DFT results

We ran r2SCAN on the (110) surface of monoclinic AgBPt$_{2}$ (space group P2$_{1}$/m, monoclinic) (12.5 Å film) and found that its γ$_{surf}$ is 1.44 J m-2.

We ran LDA on the (11-20) surface of rhombohedral CuNiSiSr (space group R3m, rhombohedral) (10.1 Å film) (remark: doubtful: it includes the strain energy of another functional's geometry) and found that its γ$_{surf}$ is 1.38 J m-2.